## monoclinic Cs2NpO2Se2 (space group C2/m, No. 12)
r2SCAN+rVV10 results
electron effective mass m*: 3.40 m_0

## monoclinic SrCoSbO5 (space group C2/c, No. 15)
hybrid DFT (HSE06) results
calculated smallest valence-to-conduction band separation at the same k-point: 3.14 eV
calculated Eg (with SOC): 3.06 eV

## ZrCo2SiB (space group I4mm)
DFT (r2SCAN) results
maximum ρλ over the transport axes: 15.4 ×10⁻¹⁶ Ω m²

## orthorhombic Tl3RuO7 (space group Pbam, No. 55)
DFT (r2SCAN) results
avg. Bader charge (Tl): 1.63 e
avg. Bader charge (Ru): 2.19 e
avg. Bader charge (O): -1.01 e

## orthorhombic CuScTiS4 (space group Imma, No. 74)
DFT (r2SCAN) results
barycentre of the filled part of the S 3p band referenced to the Fermi energy: -3.42 eV

## AgScSeS (space group Cm)
r2SCAN shifted to the HSE06 gap results
calculated absorption threshold measured from the band-gap energy: 0.86 eV
E_onset (direct absorption, α = 10/μm): 2.58 eV
α at 589 nm (direct transitions only): 0.00 per μm
η_max of an ideal 0.5 μm thick solar cell (direct transitions only): 7.6 %

## TaVW (space group Imma)
DFT (r2SCAN) results
B0: 244 GPa

## monoclinic K2BiScTe4 (space group P2/m, No. 10)
r2SCAN+rVV10 results
splitting of the top two valence bands: 0.00 eV

## hexagonal Ca6CrN5 (space group P63/mcm, No. 193)
DFT (r2SCAN) results
VB1–VB2 splitting in the spin channel of the VBM: 0.00 eV

## orthorhombic Y4Au10Cd3 (space group Cmce, No. 64)
DFT (r2SCAN) results
NN Au–Au separation: 2.75 angstrom
NN Au–Cd separation: 2.84 angstrom
NN Y–Au separation: 2.88 angstrom

## trigonal CoSO4 (cobalt(II) sulfate) (space group P3121, No. 152)
r2SCAN+U results
hole eff. mass (c direction): 21 m_0

## Zr2Pd4Cu3 (space group C2/m)
DFT (r2SCAN) results
ωp: 3.53 eV
RMS Fermi velocity: 4.05 ×10⁵ m/s
electrical resistivity times electron MFP: 17.0 ×10⁻¹⁶ Ω m²
minimum plasma frequency: 2.98 eV
max. plasma freq.: 4.03 eV
resistivity–mean free path product along the best axis: 13.5 ×10⁻¹⁶ Ω m²

## tetragonal FeRh6Cu (space group P4/mmm, No. 123)
DFT (r2SCAN) results
ε″ (interband, 3 eV): 14
ε″ (interband, 5 eV): 4.8

## La6AgSn (space group I4/mmm)
DFT (r2SCAN) results
ΔEf: -0.29 eV per atom

## triclinic Cu6OF11 (space group P1, No. 1)
DFT (r2SCAN) results
electron effective mass m*: 6.40 m_0

## cubic YMgPtAg (space group F-43m, No. 216)
DFT (r2SCAN) results
remark: metallic, and in good metals electrons carry most of the heat
B/G: 5.07
speed of sound (longitudinal): 3.69 km s⁻¹
speed of sound (transverse waves): 1.46 km s⁻¹
average speed of sound: 1.65 km s⁻¹
T_Debye: 182 K
κL,min: 0.50 W/m·K